Simulation summary

According to r2SCAN, VWCr in Cmcm has a V-site Vzz of -0.48 ×10²¹ V/m², a η of the EFG at V of 0.42, an abs(CQ) for V of 0.607 MHz, a highest zero-field quadrupole resonance frequency of the V nuclei of 0.128 MHz, a W-site Vzz of -3.33 ×10²¹ V/m² and a η of the EFG at W of 0.45. According to r²SCAN+U, Sr2YAlCr2O7 in Ima2 has an Al-site Vzz of -3.01 ×10²¹ V/m², a η of the EFG at Al of 0.11, an abs(CQ) for Al of 10.7 MHz, a highest zero-field quadrupole resonance frequency of the Al nuclei of 3.20 MHz, a Cr-site Vzz of 3.96 ×10²¹ V/m² and a η of the EFG at Cr of 0.21. At the r2SCAN level, MgIr4Ge6 in I-42m shows a Mg-site Vzz of 2.21 ×10²¹ V/m², a η of the EFG at Mg of 0.00, an abs(CQ) for Mg of 10.6 MHz and a highest zero-field quadrupole resonance frequency of the Mg nuclei of 3.19 MHz. According to r2SCAN, Sr2PtO4 in Cmce has a Sr-site Vzz of -7.56 ×10²¹ V/m², a η of the EFG at Sr of 0.67, an abs(CQ) for Sr of 55.8 MHz and a highest zero-field quadrupole resonance frequency of the Sr nuclei of 8.95 MHz. According to r2SCAN, Ba4Pd3NbO12 in R-3m has a Nb-site Vzz of 1.72 ×10²¹ V/m², a η of the EFG at Nb of 0.00, an abs(CQ) for Nb of 13.3 MHz and a highest zero-field quadrupole resonance frequency of the Nb nuclei of 2.22 MHz. According to r2SCAN, MnIn2Cr2S6 in C2/m has a Mn-site Vzz of -2.98 ×10²¹ V/m², a η of the EFG at Mn of 0.40, an abs(CQ) for Mn of 23.8 MHz, a highest zero-field quadrupole resonance frequency of the Mn nuclei of 6.92 MHz, an In-site Vzz of -3.10 ×10²¹ V/m² and a η of the EFG at In of 0.37. At the r2SCAN level, 2H-GeSi shows a Ge-site Vzz of 1.02 ×10²¹ V/m², a η of the EFG at Ge of 0.00, an abs(CQ) for Ge of 4.82 MHz, a highest zero-field quadrupole resonance frequency of the Ge nuclei of 0.803 MHz, a Si-site Vzz of 0.37 ×10²¹ V/m² and a η of the EFG at Si of 0.00. At the r²SCAN+rVV10 level, Ba2IrCuN in P4/mmm shows a Ba-site Vzz of -23.2 ×10²¹ V/m², a η of the EFG at Ba of 0.03, an abs(CQ) for Ba of 133 MHz, a highest zero-field quadrupole resonance frequency of the Ba nuclei of 66.3 MHz, a Cu-site Vzz of -0.85 ×10²¹ V/m² and a η of the EFG at Cu of 0.00. At the r2SCAN level, Y3InO in I4/mmm shows an In-site Vzz of 2.86 ×10²¹ V/m², a η of the EFG at In of 0.00, an abs(CQ) for In of 53.5 MHz, a highest zero-field quadrupole resonance frequency of the In nuclei of 8.91 MHz, an O-site Vzz of -3.35 ×10²¹ V/m² and a η of the EFG at O of 0.00. At the r2SCAN level, Ru2Si in I4/mmm shows a Ru-site Vzz of 3.32 ×10²¹ V/m², a η of the EFG at Ru of 0.00, an abs(CQ) for Ru of 36.9 MHz, a highest zero-field quadrupole resonance frequency of the Ru nuclei of 11.1 MHz, a Si-site Vzz of -1.46 ×10²¹ V/m² and a η of the EFG at Si of 0.00. According to r²SCAN+rVV10, Sn3AsTe2 in C2/c has an As-site Vzz of -2.47 ×10²¹ V/m², a η of the EFG at As of 0.94, an abs(CQ) for As of 18.6 MHz, a highest zero-field quadrupole resonance frequency of the As nuclei of 10.6 MHz, a Te-site Vzz of -7.17 ×10²¹ V/m² and a η of the EFG at Te of 0.55. According to r²SCAN+rVV10, Rb2NaNbSe4 in Fddd has a Se-site Vzz of -1.31 ×10²¹ V/m² and a η of the EFG at Se of 0.86. According to r2SCAN, K2BaPb3O8 in R3m has a Ba-site Vzz of -11.0 ×10²¹ V/m², a η of the EFG at Ba of 0.00, an abs(CQ) for Ba of 62.9 MHz, a highest zero-field quadrupole resonance frequency of the Ba nuclei of 31.5 MHz, a Pb-site Vzz of 32.0 ×10²¹ V/m² and a η of the EFG at Pb of 0.22. At the r2SCAN level, Cu4Au4Sn in I4/m shows a Cu-site Vzz of 2.41 ×10²¹ V/m², a η of the EFG at Cu of 0.04, an abs(CQ) for Cu of 12.8 MHz, a highest zero-field quadrupole resonance frequency of the Cu nuclei of 6.42 MHz, a Sn-site Vzz of -1.58 ×10²¹ V/m² and a η of the EFG at Sn of 0.00. According to r2SCAN, CrNiSi in P-62m has a Cr-site Vzz of 0.88 ×10²¹ V/m², a η of the EFG at Cr of 0.51, an abs(CQ) for Cr of 3.21 MHz, a highest zero-field quadrupole resonance frequency of the Cr nuclei of 1.67 MHz, a Ni-site Vzz of -1.48 ×10²¹ V/m² and a η of the EFG at Ni of 0.87. According to r2SCAN, Hf2VSi2 in P4/mbm has a Hf-site Vzz of 6.47 ×10²¹ V/m², a η of the EFG at Hf of 0.50, an abs(CQ) for Hf of 527 MHz, a highest zero-field quadrupole resonance frequency of the Hf nuclei of 110 MHz, a V-site Vzz of 1.24 ×10²¹ V/m² and a η of the EFG at V of 0.57.